Computed values

an isolated pair of neutral Mo and Te atoms, lowest electronic state found, the interaction energy over the bare nuclei's repulsion
functional: scalar-relativistic r2SCAN
remark: not checked against measurements
screening function (1.4 Å apart): 0.00232
screening function (1.5 Å apart): 0.00166
screening function (1.6 Å apart): 0.00112
screening function (1.8 Å apart): 0.000444
screening function (2 Å apart): 7.45e-05
screening function (2.2 Å apart): -0.000109